{"formula": "defect pyrochlore CsTaTeO6", "sg": "No. 74", "xc": "HSE06 hybrid DFT", "computed band gap [eV]": 4.18}
{"formula": "Ti12Tl5C8", "sg": "No. 187", "xc": "r2SCAN meta-GGA", "D_calc [g/cm3]": 8.00, "E_compound − E_competing phases [meV per atom]": 20, "cohesive energy of the solid [eV per atom]": 5.86, "total DOS at the Fermi energy [per eV per atom]": 0.31}